compound, space group, system, functional, remark, result
monoclinic CdZn5S4Te2, Cm, -, DFT (r2SCAN), -, CBM effective mass 0.17 m_0
trigonal ordered In0.25Al0.75Sb0.5P0.5, P3m1, "+1.5% uniaxial deformation along [1-100], cell otherwise fixed", DFT (r2SCAN), -, calculated E_g^dir 0.470 eV
rhombohedral Mg2GaBiO6, R3, -, mBEEF, doubtful: the cell isn't fully relaxed, CBM effective mass 0.38 m_0
tetragonal LaNiCuSi2, I-4m2, -, DFT (r2SCAN), -, "phonon resistivity ρ_ph perpendicular to c at room temperature 17.31 μΩ-cm; ρ_c (phonon-limited, 300 K) 10.70 μΩ-cm; electron-phonon coupling constant λ 0.327; electron mean free path (EMFP) at room temperature 9.077 nm"
Al4NSb3, I-42m, -, DFT (r2SCAN), -, softest optical mode frequency at q = 0 (negative if unstable) 90.28 cm^-1
tetragonal SrRhSn, P4/nmm, -, hybrid DFT (HSE06), -, E_form -0.7 eV per atom
trigonal In6NP4As, P3m1, at 0.5 GPa, GFN1-xTB (tight binding), -, atomic volume 25 A^3/atom
trigonal CoNiW2P4, P-3m1, -, SevenNet-0 (machine-learned potential), -, atomic volume 13 A^3/atom